{"compound": "rhombohedral ordered In0.2Ga0.8P0.2Sb0.8", "space_group": "R3m, No. 160", "system": "neutral In on the Sb site (In(Sb)) (site 2 of 4), 30-atom cell", "method": "PBEsol", "remark": "doubtful: it relaxed to a cell whose proportions differ from the given one's by over 8%", "DOS within ~0.4 eV of EF [states/eV per atom]": 0.216}
{"compound": "orthorhombic YRhAuAg", "space_group": "Pmmm, No. 47", "method": "r2SCAN", "remark": "doubtful", "DOS within ~0.4 eV of EF [states/eV per atom]": 0.207}
{"compound": "antiperovskite MgCo3C", "space_group": "Pm-3m", "system": "Cu substituting for Mg, 7.14% Cu", "method": "MGGAC", "DOS within ~0.4 eV of EF [states/eV per atom]": 0.508, "spin polarization P close to the Fermi level [%]": -38.55, "net spin magnetization integrated over the cell [μB]": 58.45, "maximum local spin moment [μB]": 1.588}
{"compound": "tetragonal Y6Pd4MgGa", "space_group": "I4/mmm, No. 139", "method": "HSE06", "DOS within ~0.4 eV of EF [states/eV per atom]": 0.514, "Γ-point frequency of the computational cell's topmost phonon branch [cm^-1]": 250.7, "mixing energy relative to Y3Pd2Mg and Y3Pd2Ga in the P4/mmm structure [meV per atom]": -1.689}
{"compound": "tetragonal Ca2PtPd3Al4", "space_group": "P-4m2, No. 115", "method": "HSE06", "DOS within ~0.4 eV of EF [states/eV per atom]": 0.388}
{"compound": "orthorhombic Sc2SbBi", "space_group": "Pbcm, No. 57", "method": "optB86b-vdW", "DOS within ~0.4 eV of EF [states/eV per atom]": 0.298}
{"compound": "hexagonal SrRuGe3", "space_group": "P63/mmc, No. 194", "system": "(11-20)-oriented surface, 12.3 Å film", "method": "HSE06", "DOS within ~0.4 eV of EF [states/eV per atom]": 0.337}
{"compound": "trigonal InAl5P4Sb2", "space_group": "P3m1, No. 156", "system": "Sn-for-Al substitution (Sn(Al)) (site 1 of 5), 1 in 15", "method": "r2SCAN", "DOS within ~0.4 eV of EF [states/eV per atom]": 0.099}
{"compound": "monoclinic TaSn3S4Se4", "space_group": "P2/m, No. 10", "system": "neutral missing Se atom (v(Se)) (next to 3 Sn), 24-atom cell", "method": "r²SCAN+D3(BJ)", "DOS within ~0.4 eV of EF [states/eV per atom]": 0.252}
{"compound": "Hf4Bi2SbP", "space_group": "P-3m1", "method": "PBEsol", "DOS within ~0.4 eV of EF [states/eV per atom]": 0.307}
{"compound": "Mn5Si3-type Zr5Si3", "space_group": "P63/mcm", "system": "Au substituting for Zr (8-fold site), 1 in 20", "method": "optB88-vdW", "DOS within ~0.4 eV of EF [states/eV per atom]": 0.581}
{"compound": "V2WMoS8", "space_group": "P3m1", "system": "neutral V interstitial, 36-atom cell", "method": "rVV10", "DOS within ~0.4 eV of EF [states/eV per atom]": 0.445, "spin polarization P close to the Fermi level [%]": -10.02, "net spin magnetization integrated over the cell [μB]": 4.326, "maximum local spin moment [μB]": 1.625}
{"compound": "rhombohedral Hf4NbCN4", "space_group": "R3m, No. 160", "method": "TM", "DOS within ~0.4 eV of EF [states/eV per atom]": 0.325}
{"compound": "HfTi3Pd2", "space_group": "P4mm", "system": "neutral Pd vacancy (8-fold site), 24-atom cell", "method": "HSE06", "DOS within ~0.4 eV of EF [states/eV per atom]": 0.632}
{"compound": "cubic MgY2Ag", "space_group": "Fm-3m, No. 225", "method": "BEEF-vdW", "DOS within ~0.4 eV of EF [states/eV per atom]": 1.095}
{"compound": "monoclinic Sr2LaCu9", "space_group": "C2/m, No. 12", "method": "PBEsol", "DOS within ~0.4 eV of EF [states/eV per atom]": 0.530}
{"compound": "tetragonal Ba2Nb5O9", "space_group": "P4/mmm, No. 123", "method": "LDA", "DOS within ~0.4 eV of EF [states/eV per atom]": 0.204}
{"compound": "monoclinic Ag4Al5", "space_group": "C2/m, No. 12", "method": "OFR2", "DOS within ~0.4 eV of EF [states/eV per atom]": 0.331}
{"compound": "tetragonal Zr5Te4", "space_group": "I4/m, No. 87", "system": "Ca-for-Zr substitution (Ca(Zr)) (12-fold site), 1 in 15", "method": "HSE06", "DOS within ~0.4 eV of EF [states/eV per atom]": 0.545}
{"compound": "tetragonal ordered ZrCuGe0.5Si0.5As", "space_group": "P-4m2, No. 115", "method": "PBEsol", "DOS within ~0.4 eV of EF [states/eV per atom]": 0.207}
{"compound": "Ba4Cu3O6Se", "space_group": "Im-3m", "method": "HSE06", "DOS within ~0.4 eV of EF [states/eV per atom]": 0.133}
{"compound": "orthorhombic ordered Ga0.5Al0.5Sb", "space_group": "C222, No. 21", "system": "Te-for-Sb substitution (Te(Sb)), 10% Te", "method": "PBEsol", "DOS within ~0.4 eV of EF [states/eV per atom]": 0.388}
{"compound": "orthorhombic Mn2Ni", "space_group": "Pnma, No. 62", "method": "PBEsol", "remark": "doubtful", "DOS within ~0.4 eV of EF [states/eV per atom]": 1.003, "spin polarization P close to the Fermi level [%]": 0.10, "maximum local spin moment [μB]": 2.282}
{"compound": "A15 Ta3Sn", "system": "Ge-for-Sn substitution (Ge(Sn)), 1 in 8", "method": "TM", "DOS within ~0.4 eV of EF [states/eV per atom]": 0.954}